Computed values

With RPBE//r2SCAN+rVV10, we obtain for the reaction BH2* + H* → BH* + H2(g) (elimination from an adsorbed fragment; the group's H leaves with the other site's H) at the two atoms of one dimer (Si-BH2 and Si-H) on otherwise H-covered Si(001) with a (2×1) reconstruction (surface supercell of 2.36 nm²) (remark: not checked against measurements; the path's product lies well above the lowest) a reaction energy with products at infinite separation of 1.89 eV, an E_rxn, adsorbed final state, no desorption of 1.91 eV and an E_des (product) of -0.02 eV.
Calculations on the reaction acac* + NH3* → Hacac* + NH2* on Rh(111) (Hacac: acetylacetone (enol), acac: acetylacetonate) with RPBE//rev-vdW-DF2 (remark: not checked against measurements) yield a reaction energy for separately adsorbed reactants and products of 0.36 eV.
Calculations on the surface reaction CH₃CH₂OH(ad) → CH₂CH₂OH(ad) + H(ad) on ethylbenzene-modified Ru(0001) (1.3 molecules nm⁻²) (1.59 nm² cell, PhEt: ethylbenzene) with rev-vdW-DF2 (remark: not checked against measurements) yield a reaction energy for separately adsorbed reactants and products of -0.10 eV.
With optB88-vdW//rev-vdW-DF2, we obtain for H₂* → 2 H* on F-precovered Ir(111) (13.6 F/nm²) (A = 1.03 nm²) (remark: not checked against measurements) a reaction energy for separately adsorbed reactants and products of -0.05 eV.
Calculations on the reaction Cl* + H* → HCl(g) (recombinative desorption) with one atom from each of two neighbouring top atoms that aren't dimerised (GeH-Cl and GeH-H) on otherwise H-covered Ge(001) with a (2×1) reconstruction (surface supercell of 2.56 nm²) with RPBE//r2SCAN+rVV10 (remark: not checked against measurements) yield a reaction energy with products at infinite separation of 0.13 eV, an E_rxn, adsorbed final state, no desorption of 0.19 eV and an E_des (product) of -0.07 eV.
With optB88-vdW//rev-vdW-DF2, we obtain for the reaction Mo(PF2)2(PF3)2* → Mo(PF2)(PF3)2* + PF2* on Mo(110) (remark: this method puts whole depositions too far uphill) a reaction energy for separately adsorbed reactants and products of 0.23 eV.
With r2SCAN+rVV10//rev-vdW-DF2, we obtain for *CHNH → *HCN + *H on t-WSi₂(112) (tetragonal phase, Si-terminated) (remark: not checked against measurements; the surface itself rearranges) a reaction energy for separately adsorbed reactants and products of -0.37 eV.
With HSE06-D3(BJ)//r2SCAN+rVV10, we obtain for the reaction [C2H2N3]* + Ru(EtCp)2 → EtCp* + [C2H2N3]Ru(EtCp) (Ru(EtCp)2 = bis(ethylcyclopentadienyl)ruthenium) at a full inhibitor layer of 1,2,4-triazole (bound by triazole + OH* → C2H2N3* + H2O; 3.4 per nm²), less one molecule per cell, on amorphous SiO2 with 4.1 OH per nm² (1.45 nm² cell) (remark: not checked against measurements; one patch of a glass that a learned potential made; the slab has a lower form) an overall reaction energy, separated reactants to separated products of 2.60 eV.
With r2SCAN+rVV10, we obtain for the etch step *AlCl + *Cl → AlCl2(g) (the Al is an adatom, and takes Cl from the terrace) on NiAl(110) with 6.5 Cl per nm² on its terrace (0.92 nm² cell) (remark: not checked against measurements) an energy of reaction to the adsorbed products, desorption energy not included of -0.13 eV and a reaction energy with the product kept adsorbed in its lowest-energy geometry found of -0.54 eV.
Calculations on MoF₄_ads → MoF₃_ads + F_ads on silicon-terminated Mo₅Si₃(110) with RPBE//rev-vdW-DF2 (remark: this method puts whole depositions too far uphill) yield a reaction energy for separately adsorbed reactants and products of -0.84 eV.
Calculations on the surface reaction CH₃C(CH)O_ads → CH₃C(C)O_ads + H_ads on single-crystal Ni(111) with rev-vdW-DF2 (remark: not checked against measurements) yield a reaction energy for separately adsorbed reactants and products of -0.01 eV.
Calculations on the reaction O-H* + butanal → O-(butanal·H)* on β-Si3N4(0001) with 6.0 OH and 6.0 NH per nm² (1.50 nm² cell) with optB88-vdW//r2SCAN+rVV10 (remark: not checked against measurements; the slab has a lower form) yield an energy of the adsorbed products relative to the separated reactants of -0.87 eV.
With r2SCAN+rVV10//rev-vdW-DF2, we obtain for the reaction Ti(NH)F2* → TiNF2* + H* on N/Ti-terminated TiN(100) (remark: this method puts whole depositions too far uphill) a reaction energy for separately adsorbed reactants and products of 0.50 eV.
Calculations on the dissociation step *CCCHCC → *CHCC + *C2 on the Al-terminated (001) facet of theta-phase CuAl₂ with optB88-vdW//rev-vdW-DF2 (remark: not checked against measurements; the surface itself rearranges) yield a reaction energy for separately adsorbed reactants and products of -0.15 eV.
With rev-vdW-DF2, we obtain for AlClI₃_ads → AlClI₂_ads + I_ads on aluminum-terminated Al₃Ta(110) (remark: this method puts whole depositions too far uphill; a bond is so stretched that an adsorbate may be little more than its pieces) a reaction energy for separately adsorbed reactants and products of -0.72 eV.
Calculations on the reaction cyclo[CH(SiH2)CHCHCHCH]* → (Cp)* + SiH2* on Sc/Si-terminated ScSi(010) (axes c < a < b) with optB88-vdW//rev-vdW-DF2 (remark: not checked against measurements; the program warned about an electronic state) yield a reaction energy for separately adsorbed reactants and products of -0.79 eV.